Simulation summary

Crystal  Symmetry  Method  Result
Hf2Sn2O  P-3m1, No. 164  HISS  calculated electronic band gap 0.00 eV
NaLaOsH6  F-43m, No. 216  PBEsol+D3(BJ)  elastic stiffness constant C44 37.19 GPa; Poisson's ratio (Voigt–Reuss–Hill average) 0.270; longitudinal acoustic velocity (polycrystalline average) 4.295 km/s; polycrystalline transverse sound velocity 2.411 km/s; Debye temperature from elastic constants 368.1 K
OsOBr2  Immm  rVV10  average DOS within approximately ±0.2 eV of the Fermi level 0.240 states/eV per atom; mean carrier speed at the Fermi energy 7.544 10⁵ m/s
Cd2Zn2S3Te  R3m  SG4  V/N 23.9 Å3/atom